First-principles data

- Co2 Nb4 Pd1 Se12(100) (No. 12), top layer Se (out of NbSe), then a half-occupied layer of Se, Nb, Co, a half-occupied layer of Se, NbSe (out of NbSe2) and Se: r²SCAN+rVV10 outward displacement of the outermost Se atoms relative to the slab centre -0.23 Å
- Bi3 O2 Sr7(101) (No. 139), top layer a half-occupied layer of Sr, then SrO: r²SCAN+rVV10 outward displacement of the outermost Sr atoms relative to the slab centre 0.39 Å
- Hf2ZrN2 (R-3m), (01-15) surface, ending in Hf over N: DFT-r2SCAN outward displacement of the outermost Hf atoms relative to the slab centre -0.10 Å
- Ge2 Rh2 Yb1(001) (No. 139), top layer a half-occupied layer of Yb, then Ge: DFT-r2SCAN outward displacement of the outermost Yb atoms relative to the slab centre -0.45 Å
- Mg2 N1 Sr6(110) (No. 225), top layer 2 Sr, then Sr2Mg2N: DFT-r2SCAN outward displacement of the outermost Sr atoms relative to the slab centre -0.09 Å
- GdAlO3 perovskite (Pnma), (100) surface, ending in 2 O over Gd, Al2O2, Gd, 2 O, 2 O, Gd and Al2O: DFT-r2SCAN outward displacement of the outermost O atoms relative to the slab centre -0.20 Å
- CrB-type YCo(001), top layer YCo, then YCo: DFT-r2SCAN outward displacement of the outermost Y atoms relative to the slab centre -0.04 Å, outward displacement of the outermost Co atoms relative to the slab centre -0.18 Å
- Ca1 S2 Se2 Y2(001) (No. 10), top layer a half-occupied layer of Ca, then Se: r²SCAN+rVV10 outward displacement of the outermost Ca atoms relative to the slab centre -0.39 Å